At the r2SCAN+SOC level, Na substituting for Sr in SrIrGe2 (C2/c) (1 in 8) (remark: doubtful: it includes the strain energy of another functional's geometry) shows a substitution energy E<sub>sub</sub> of 1.8 eV.

At the PBEsol level, NiAgCu3 (R3m) shows a polycrystalline shear wave velocity of 2.442 km s⁻¹ and a Debye temperature from elastic constants of 353.8 K.

At the PET-OMAD-S (machine-learned potential) level, the (11-20) surface of Ti<sub>4</sub>C<sub>2</sub>PSe (#187) (8.0 Å slab) shows a γ<sub>surf</sub> of 2.4 J m⁻².

At the HSE03+SOC level, Pd substituting for Ir in Sc3Ir3Ge2Si (P31m) (1 in 9) shows a DOS within ~0.4 eV of E<sub>F</sub> of 0.280 states/eV per atom.

According to r2SCAN+D3(BJ), a neutral Pt vacancy (next to 2 S, 2 Se and 2 Te) in Pt5S4Se3Te3 (P1) (30-atom cell) (remark: doubtful: the cell, or its vacuum, may be too small for this result) has an average outward relaxation of the first-neighbor shell around the defect of 0.066 Å and a maximum displacement of a host atom from its unrelaxed position of 0.453 Å.

At the PBEsol+DMFT level, CdCo<sub>2</sub>F<sub>6</sub> (#162) shows a maximum dynamically screened moment of a d shell in the paramagnetic state of 2.930 μB and a largest instantaneous d-shell magnetic moment of 2.942 μB.

At the LDA level, TiCu<sub>2</sub>F<sub>8</sub> (#164) shows a net magnetization of 0.0 μB per atom.

At the r2SCAN level, Rb substituting for Cs in Cs2MoF6 (P-3m1) (1 in 6) (remark: doubtful: the cells may differ in a second way, such as a distortion that only some of them made, so their differences needn't come from the stated change) shows a substitution energy E<sub>sub</sub> of 0.0 eV.

According to r2SCAN, the (100) surface of PtAu<sub>3</sub> (#139) (6.2 Å slab) has a DOS within ~0.2 eV of E<sub>F</sub> of 0.418 states/eV per atom.

At the DD-PBE0 level, Ba<sub>2</sub>SO<sub>5</sub> (#5) shows a calculated band gap of 4.4 eV.

At the PBEsol level, the (110) surface of Y4TaN5 (I4) (10.5 Å film) shows a DOS within ~0.2 eV of E<sub>F</sub> of 0.360 states/eV per atom.

At the PBEsol+DMFT level, Ti<sub>2</sub>FeCoSb<sub>2</sub> (#122) shows a maximum dynamically screened moment of a d shell in the paramagnetic state of 0.967 μB and a largest instantaneous d-shell magnetic moment of 1.865 μB.

According to HSE06, a slab cut parallel to the (10-10) plane of Na<sub>3</sub>Sr<sub>3</sub>Sb<sub>2</sub>Bi (film thickness ~14 Å, plane indexed on the ordered lattice) has an electron affinity χ of 2.1 eV.

According to vdW-DF3-opt1, Nb<sub>5</sub>Mn<sub>4</sub>Ru (#123) has a DOS within ~0.2 eV of E<sub>F</sub> of 0.522 states/eV per atom.

According to PBEsol, MgSn<sub>2</sub>Sb<sub>2</sub> (#36) (remark: doubtful) has a DOS within ~0.2 eV of E<sub>F</sub> of 0.266 states/eV per atom.

According to LDA, Sc2Te3 (R-3c) (remark: doubtful: it includes the strain energy of another functional's geometry) has an E<sub>f</sub> of -1.2 eV/atom.

At the PBEsol+D3 level, Mg2CdHg5S8 (I-42m) (remark: doubtful: it includes the strain energy of another functional's geometry) shows an E<sub>mix</sub> (ref. MgCd<sub>3</sub>S<sub>4</sub> and MgHg<sub>3</sub>S<sub>4</sub>, both P-4m2) of 0.147 meV/atom.

At the r2SCAN level, the (110) surface of half-Heusler VRuSb (10.6 Å slab) shows an electron affinity χ of 4.3 eV.

At the optB88-vdW level, the (110) surface of Mg<sub>3</sub>BN<sub>3</sub> (magnesium boron nitride) (#123) (10.9 Å slab) (remark: doubtful: it includes the strain energy of another functional's geometry) shows a γ<sub>surf</sub> of 0.9 J m⁻².

At the PBEsol level, a substitutional titanium impurity at the niobium site (TiNb) in Sc<sub>2</sub>NbZn (#123) (substituted fraction x = 1/8) (remark: doubtful: the average over energy may be far from the value at the Fermi level itself, and can even change the other way) shows a DOS within ~0.4 eV of E<sub>F</sub> of 0.935 states/eV per atom.

According to r2SCAN, Sb<sub>2</sub>OS<sub>2</sub> (antimony oxysulfide) (#36) has an E<sub>f</sub> of -0.6 eV/atom.

At the r2SCAN level, a rhenium atom occupying a tin lattice site in NaCl-type SnTe (substituted fraction x = 1/16) shows a maximum site-projected spin moment of 0.752 μB.

According to HSE06+D3(BJ), a neutral vacancy on the selenium sublattice (VSe) (site 4 of 4) in TiZr<sub>2</sub>TaSe<sub>8</sub> (#12) (24-atom supercell) has a DOS within ~0.4 eV of E<sub>F</sub> of 0.391 states/eV per atom.

According to r2SCAN, the (100) surface of BaMgO<sub>2</sub> (#129) (7.8 Å slab) has an electron affinity χ of 0.9 eV.

At the PBEsol level, the (100) surface of FePd<sub>2</sub>Ni<sub>5</sub> (#139) (3.6 Å slab) shows a DOS within ~0.2 eV of E<sub>F</sub> of 1.405 states/eV per atom, a spin polarisation near the Fermi level of -72.75 % and a maximum site-projected spin moment of 2.998 μB.

According to PBEsol, ordered CdSe<sub>0.25</sub>Te<sub>0.75</sub> (#38) has an E<sub>f</sub> of -0.4 eV/atom.

At the vdW-DF2 level, a substitutional indium impurity at the cadmium site (InCd) in ordered Cd<sub>0.25</sub>Hg<sub>0.5</sub>Zn<sub>0.25</sub>Te (#115) (substituted fraction x = 1/4) shows a calculated energy gap between occupied and unoccupied states of 0.000 eV.

At the MS-PBEl level, a slab cut parallel to the (010) plane of Sc<sub>6</sub>SiSe<sub>5</sub> (thickness ≈ 12 Å, indexed as {110} in the underlying cubic cell, Y substituted for the outermost Sc) shows a work function φ of 2.4 eV.

At the HSE06 level, BeZnSe<sub>2</sub> (#26) shows a length of lattice vector a of 3.805 Å, a cell length b of 6.660 Å, a cell length c of 6.296 Å, a mass density of 4.836 g/cc, a ⟨d<sub>NN</sub>⟩ of 2.291 Å and a minimum interatomic distance of 2.227 Å.

According to PET-OMat-S (machine-learned potential), a substitutional copper impurity at the rhodium site (Cu<sub>Rh</sub>) (next to 4 Rh, 8 Ti and 2 V) in Ti<sub>6</sub>VRh<sub>5</sub> (#12) (substituted fraction x = 1/15) has a substitution energy E<sub>sub</sub> of 1.5 eV.

At the HSE06 level, a (10-10) film of PtAg5 (about 13 Å thick ({11-20} on the underlying hexagonal axes), with Au for the outermost Ag) shows a DOS within ~0.2 eV of E<sub>F</sub> of 0.244 states/eV per atom.

At the r2SCAN level, Hf<sub>3</sub>Pb (#194) shows a DOS within ~0.4 eV of E<sub>F</sub> of 0.825 states/eV per atom.